DFT results

r2SCAN gives Sr4Ni in Pm-3m an average QTAIM charge of Sr of 0.62 e and an average QTAIM charge of Ni of -2.48 e. r2SCAN predicts that Zr2Ta3Ga4 in P21/c has an average QTAIM charge of Zr of 1.42 e, an average QTAIM charge of Ta of 0.61 e and an average QTAIM charge of Ga of -1.17 e. r2SCAN+rVV10 gives ordered BiSb₀.₅As₀.₅ in R3m, rhombohedral an average QTAIM charge of Bi of 0.37 e, an average QTAIM charge of Sb of -0.22 e and an average QTAIM charge of As of -0.52 e. r2SCAN+rVV10 predicts that PtTeICl in P21/m has an average QTAIM charge of Pt of -0.31 e, an average QTAIM charge of Te of 0.83 e, an average QTAIM charge of I of 0.07 e and an average QTAIM charge of Cl of -0.59 e. r2SCAN+rVV10 gives K4Au2BiAs in Amm2 an average QTAIM charge of K of 0.75 e, an average QTAIM charge of Au of -0.63 e, an average QTAIM charge of Bi of -0.82 e and an average QTAIM charge of As of -0.93 e. r2SCAN gives monoclinic CsHSO₄ an average QTAIM charge of Cs of 0.93 e, an average QTAIM charge of H of 0.66 e, an average QTAIM charge of S of 4.03 e and an average QTAIM charge of O of -1.41 e. r2SCAN gives Sc8Te in P-62m an average QTAIM charge of Sc of 0.22 e and an average QTAIM charge of Te of -1.75 e. r2SCAN predicts that Lu₅Ge₃C in P6₃/mcm, hexagonal has an average QTAIM charge of Lu of 1.59 e, an average QTAIM charge of Ge of -1.94 e and an average QTAIM charge of C of -2.12 e. r2SCAN gives Sc₆Sn₂CN in P4/mmm, tetragonal an average QTAIM charge of Sc of 1.49 e, an average QTAIM charge of Sn of -2.24 e, an average QTAIM charge of C of -2.38 e and an average QTAIM charge of N of -2.08 e. r2SCAN predicts that ordered Zr₀.₅Ti₀.₅Mo₇ in Cmmm, orthorhombic has an average QTAIM charge of Zr of 1.14 e, an average QTAIM charge of Ti of 1.19 e and an average QTAIM charge of Mo of -0.17 e. r2SCAN gives CaPtAl2 in R3m an average QTAIM charge of Ca of 1.40 e, an average QTAIM charge of Pt of -3.97 e and an average QTAIM charge of Al of 1.28 e. r2SCAN+U predicts that Ba3YU2O9 in Cm has an average QTAIM charge of Ba of 1.58 e, an average QTAIM charge of Y of 2.21 e, an average QTAIM charge of U of 2.64 e and an average QTAIM charge of O of -1.36 e.